Simulation summary

amorphous In-Ga-Zn-O (In:Ga:Zn = 5:1:3), Ga atom (bonded to 4 O; 2.44 Å from the defect) at interstitial H (charge +1; as a hydroxyl; nearest metals Ga at 2.4 Å, Zn at 2.5 Å, Zn at 2.6 Å, Zn at 3.1 Å and Ga at 3.2 Å) by DFT-r2SCAN (remark: not checked against measurements; a learned potential made the glass; includes a lasting rearrangement of the glass; without the cell's charged background, about 0.2 eV higher per unit of positive charge; with the core hole its sign may differ) => initial-state Ga 1s binding-energy shift (relative to its element's mean in the defect-free film) -0.36 eV, initial-state Ga 1s binding-energy shift (relative to the same atom without the defect) 0.18 eV
the reaction CHCHCHCHCH* → CHCHCHCH* + CH* on N/Ti-terminated TiN(100) by optB88-vdW//rev-vdW-DF2 (remark: the same calculation in rev-vdW-DF2 missed its lab check) => activation barrier from the adsorbed reactant 1.56 eV
amorphous In-Ga-Zn-O (In:Ga:Zn = 1:4:1), H atom (neighbours Ga at 1.56 Å (which has 3 O); nearest O at 2.83 and 2.87 Å) at an O vacancy holding one H (charge +1; as H on metal; the missing O was bonded to 3 Ga; nearest metals Ga at 1.8 Å, Ga at 2.3 Å, Ga at 2.8 Å, Ga at 3.0 Å and Ga at 3.1 Å) by HSE06 on r2SCAN geometries (remark: such values missed their lab check, which had only other elements; a learned potential made the glass) => quadrupole coupling C_Q of ²H 0.075 MHz, field-gradient asymmetry η 0.07
amorphous Ta₂O₅ with 4.7 OH/nm², H2O adsorbed on a full inhibitor layer of (dimethylamino)trimethylsilane (bound by SiMe3(NMe2) + H* → SiC3H9* + C2H7N; 3.9 per nm²), 1.27 nm² periodic slab model by transition-state theory on optB88-vdW//r2SCAN+rVV10 (remark: r2SCAN+rVV10 missed its lab check on layers' densities and losses; one patch of a glass that a learned potential made; the slab has a lower form) => Arrhenius activation energy of molecular desorption (250 °C) 0.63 eV, log10 of the rate constant of molecular desorption in s⁻¹ (150 °C) 9.0, log10 of the rate constant of molecular desorption in s⁻¹ (250 °C) 10.4, log10 of the rate constant of molecular desorption in s⁻¹ (350 °C) 11.4, log10 of the rate constant of molecular desorption in s⁻¹ (450 °C) 12.0
alpha-quartz SiO₂ (space group P3₂21, no. 154), carbon dopant on an oxygen site, charge 0, spin 1, about C1 symmetry, nucleus: O with 2 Si at 1.61 to 1.62 Å, 2.78 Å from the atom with the most spin by DFT-HSE06 => isotropic ¹⁷O hyperfine coupling a -7.95 MHz, axial ¹⁷O hyperfine coupling b (A∥ = a + 2b) -2.73 MHz, quadrupole coupling eQVzz/h of ¹⁷O -5.18 MHz, field-gradient asymmetry η 0.22, net spin on the atom (in its Voronoi cell) 0.036 electrons, net s spin on the atom (in its PAW sphere) 0.002 electrons
O-covered Mo(110) (0.50 ML, threefold sites, 2×1), Cl atom (bonded to Mo; Cl-Mo 2.23 Å; one of 2 alike) of intact adsorbed MoCl5, θ = 0.89 nm⁻² by PBEsol ΔSCF on r2SCAN+rVV10 geometries (remark: not checked against measurements; partly dissociated, with a bond stretched by over 18%; at best metastable, as a reacted form is lower) => core-level Cl 2p3/2 binding-energy shift (relative to Cl bonded to H in gaseous HCl, after adding the adsorbate-free surface's work function) -3.84 eV
cubic ZnTe (space group F4̄3m, no. 216), (110) antiphase boundary, translated parallel to the fault from the ideal position, stretched 3% perpendicular to it at constant stress, mechanical work included by DFT-r2SCAN (remark: not checked against measurements) => fault energy 1155 mJ/m²
gaseous tetrakis(diethylamido)zirconium (Zr(NEt2)4), N atom (bonded to 2 C and Zr; one of 4 alike), single molecule in vacuum by RPBE ΔSCF on r2SCAN+rVV10 geometries (remark: its lab check passed, but lacked some of these elements) => core-level N 1s binding energy (from the vacuum level, calibrated to one measured line) 402.42 eV, core-level N 1s binding-energy shift (relative to N bonded to 3 H in gaseous NH3) -3.10 eV
one Kr atom on free-standing monolayer h-BN with a four-atom hole (one N and its three neighbours) whose 6 rim atoms are replaced by O by r2SCAN+rVV10 => zero-point correction to the energy relative to the free gas (at the transition state for passing through) 0.023 eV
layered hexagonal (held flat) ZnO with Sr on 4.17% of the cation sites, stress-free, one quasi-random Zn46Sr2O48 cell by DFT-PBEsol (remark: not checked against measurements) => lattice constant a 3.438 Å, lattice constant c 4.528 Å
α-GeTe (space group R3m), Er on Ge's site by DD-RSH-CAM + a hydrogenic model with r2SCAN's band mass (remark: spin-orbit coupling matters here, and is left out; this method missed its lab check; 4f levels left out) => transition level above valence band (+1/0) 0.55 eV, transition level below conduction band (+1/0) 0.00 eV
a-InGaZnO₄ model prepared by cooling at 270 K/ps, O atom (neighbours Ga at 1.78 Å (which has 3 O), Ga at 1.90 Å (4 O), In at 2.26 Å (5 O); 2.83 Å from the defect) at an O vacancy (charge +2; the missing O was bonded to 1 In, 1 Ga and 2 Zn; nearest metals In at 2.2 Å, Ga at 2.4 Å, Zn at 2.4 Å, Zn at 2.5 Å and In at 3.6 Å) by r2SCAN ΔSCF (remark: not checked against measurements; a learned potential made the glass; without the cell's charged background, about 0.2 eV higher per unit of positive charge) => core-level O 1s binding-energy shift (relative to its element's mean in the defect-free film) 1.27 eV
cubic InP (space group F4̄3m, no. 216), shear displacement of 1/2[11̄0] across the (111) slip plane, shuffle set, n = 10×10²⁰ cm⁻³ by DFT-r2SCAN => slip vector length 4.177 Å
cubic RuAl (space group Pm3̄m, no. 221), molybdenum dopant on a ruthenium site by r2SCAN + defect scattering theory (remark: not checked against measurements) => residual resistivity in the dilute limit 5.81 μΩ cm per at.%
the gas-phase dissociation WH2F2 → WH2F + F by PBE0-D3(BJ)//ωB97X-D3(BJ) (remark: not checked against measurements; a ground state's spin is unsure) => bond dissociation energy at 0 K 5.68 eV
the reaction MoO2Cl2(g) + 5 SiH2I2(g) → MoSi2(s) + SiCl2(g) + 2 SiO(g) + 5 H2(g) + 5 I2(g) by r2SCAN+rVV10//rev-vdW-DF2 (remark: this method missed its lab check, putting depositions too far uphill) => electronic reaction energy 9.57 eV, reaction free energy with each gas at 1 bar (200 °C) 5.43 eV, reaction free energy with each gas at 1 bar (300 °C) 4.65 eV, reaction free energy with each gas at 1 bar (400 °C) 3.86 eV
clean NiSi(010) (Pnma setting, b the shortest axis), surface Ni atom (bonded to 4 Si, and to Br of the adsorbate; 0.2 Å above the adsorbate-free surface's top heavy atom) beside reacted SiBr4 (split into Br3Si (on Ni and Si) and Br (on Si)), θ = 0.89 nm⁻² by RPBE ΔSCF on r2SCAN+rVV10 geometries (remark: its lab check passed, but had no case like this; the thin slab distorts; the surface is metastable, as it has a lower form; its calibration, in a metal, may not carry over; other products may be lower) => core-level Ni 2p3/2 binding energy (from the Fermi level, calibrated to one measured line) 852.85 eV
wurtzite GaN (space group P63mc), Re on Ga's site, with the pure elements as reservoirs by r2SCAN with HSE06 band edges (remark: not checked against measurements) => formation energy with Fermi level in mid gap 3.36 eV, most stable charge with Fermi level in mid gap 2 e
bare (001) face of TiSi₂ in the C54 structure (Strukturbericht notation), MoOF4 adsorbed, 1.57 nm² periodic slab model by transition-state theory on r2SCAN+rVV10 (remark: not checked against measurements; a lower, reacted state exists; the slab has a lower form) => Arrhenius activation energy of molecular desorption (250 °C) 2.84 eV, log10 of the prefactor of molecular desorption in s⁻¹ (250 °C) 16.6, log10 of the rate constant of molecular desorption in s⁻¹ (150 °C) -17.2, log10 of the rate constant of molecular desorption in s⁻¹ (250 °C) -10.7, log10 of the rate constant of molecular desorption in s⁻¹ (350 °C) -6.3, log10 of the rate constant of molecular desorption in s⁻¹ (450 °C) -3.2
reaction Rh(cod)(Cp)* + O* → Rh(cyclo[CCHCHCHCH])(cod)* + OH* on Rh(111) precovered with 7.6 O per nm², 1.57 nm² cell, cod: 1,5-cyclooctadiene by rev-vdW-DF2 (remark: this method missed its lab check on clean surfaces' barriers; the layer rearranges into a higher form than its reference, and a lower one may exist; the search may have missed a lower arrangement of the layer) => activation barrier from the separately adsorbed reactants 0.52 eV
polar o-ZrO₂ with 6.25% of the cations replaced by Bi and 1.56% of the O sites left vacant as compensation, zero pressure, one Zr₃₀Bi₂O₆₃ SQS by DFT (LDA) => mean static permittivity (at fixed strain) 25.6, static permittivity along the long axis a (at fixed strain) 22.2, static permittivity along b (at fixed strain) 27.0, static permittivity along the polar axis c (at fixed strain) 27.5
the gas-phase dissociative ionization e⁻ + SiH3(vinyl) → SiH3 + C2H3⁺ + 2 e⁻ by ωB97M-V//ωB97X-D3(BJ) (remark: not checked against measurements) => thermochemical threshold energy at 0 K 12.58 eV
WC (space group P-6m2), free-standing 2.98 nm thick (0001) film, 21 atomic layers, both faces W-terminated, 300 K, current along [11-20], by projection on atomic spheres by DFT-r2SCAN => share of the ballistic conductance (layer 7 from the top, W) 5.8 %, share of the ballistic conductance (layer 8 from the top, C) 1.0 %, share of the ballistic conductance (layer 9 from the top, W) 6.0 %, share of the ballistic conductance (layer 10 from the top, C) 1.1 %, share of the ballistic conductance (layer 11 from the top, W) 6.2 %
gas-phase reaction Li(OH) → Li + OH by a collision-limit estimate on ωB97M-V//PBE0-D3(BJ) (remark: not checked against measurements) => log10 of an upper bound on the high-pressure rate constant in s⁻¹ (200 °C) -31.5, log10 of an upper bound on the high-pressure rate constant in s⁻¹ (300 °C) -23.2, log10 of an upper bound on the high-pressure rate constant in s⁻¹ (400 °C) -17.4